First-principles data

InGeAsS (P3m1)
functional: HSE06
theoretical Eg (1L): 2.32 eV

pyrite-type SnO2, self-localized electron
functional: r²SCAN
remark: no self-trapped carrier was found
self-trapping energy: 0.00 eV

BiFeO4 (I4_1md)
functional: r2SCAN+U
energy above hull (E_hull): 43 meV atom⁻¹
mass density: 7.49 g/cm3
DFT+SOC formation energy: -1.187 eV/atom

Pd5GaAs (P4/mmm), (100) surface plane, terminated by a half layer of Pd2Ga, with Pd3As beneath
functional: r²SCAN
workfunction: 4.57 eV

monoclinic LaBO3, (11-1) surface plane, O-terminated, with O and O beneath
functional: r²SCAN
surface formation energy: 0.64 J/m2

Ta2Pd3Se8 (Pbam), interstitial selenium
functional: r2SCAN with HSE06 band edges
(+2/+1) charge transition level above the VBM: 0.05 eV
(+2/+1) charge transition level below the CBM: 1.19 eV
(+1/0) charge transition level above the VBM: 0.10 eV
(+1/0) charge transition level below the CBM: 1.13 eV

BiFexAl1−xO3 (x = 0.125) (R3c), random-alloy phase
functional: HSE06
theoretical electronic band gap: 3.72 eV

NdAuSn (P6_3mc), (10-10) surface plane, terminated by a half layer of Nd, with AuSn beneath
functional: r²SCAN
surface formation energy: 1.30 J/m2